## ordered GeS₀.₅Se₀.₂₅Te₀.₂₅ [Cc, No. 9], I_Te center, 1/4 substitution
r2SCAN results
calculated largest energy gap near the Fermi level: 0.776 eV
calculated highest occupied to lowest unoccupied eigenvalue gap: 0.000 eV

## K2MoO3S [P-1], P substituting for S, 1 in 4
PBEsol results
remark: doubtful: it relaxed to a cell whose proportions differ from the given one's by over 8%
calculated largest energy gap near the Fermi level: 1.267 eV
calculated highest occupied to lowest unoccupied eigenvalue gap: 0.581 eV

## ordered Cd₀.₂₅Zn₀.₇₅S₀.₇₅Se₀.₂₅ [P3m1, No. 156], neutral V_Cd center, 32-atom simulation cell
N12-SX results
remark: doubtful: the moment doesn't fit the electron count, so bands are partly filled on this k-mesh
calculated largest energy gap near the Fermi level: 2.338 eV
calculated highest occupied to lowest unoccupied eigenvalue gap: 0.000 eV
cell spin magnetic moment: 0.994 μB
maximum local spin moment: 0.256 μB

## BaLaMnNbO₆ [P1, No. 1]
HSE06 results
remark: not the ground state
calculated largest energy gap near the Fermi level: 3.095 eV
calculated highest occupied to lowest unoccupied eigenvalue gap: 3.095 eV
maximum local spin moment: 4.394 μB

## RbPS₃ [Immm, No. 71], neutral V_P center, 40-atom simulation cell
PBEsol results
calculated largest energy gap near the Fermi level: 0.991 eV
calculated highest occupied to lowest unoccupied eigenvalue gap: 0.333 eV

## Ti₃SnO₈ [P2, No. 3], S_O center (site 2 of 4), 1/16 substitution
DSH results
calculated largest energy gap near the Fermi level: 3.309 eV
calculated highest occupied to lowest unoccupied eigenvalue gap: 3.309 eV

## cinnabar-type CdTe [P3121], Ga substituting for Cd, 1 in 12
r2SCAN results
calculated largest energy gap near the Fermi level: 0.261 eV
calculated highest occupied to lowest unoccupied eigenvalue gap: 0.000 eV
experiment: undoped CdTe (F-43m): band gap 1.45 eV (bulk)

## barium silicide [Pnma, No. 62]
HSE06 results
calculated largest energy gap near the Fermi level: 1.116 eV
calculated highest occupied to lowest unoccupied eigenvalue gap: 1.116 eV
experiment: band gap 1.3 eV (orthorhombic, BaSi2 type, 300 K, indirect; one of two listed values)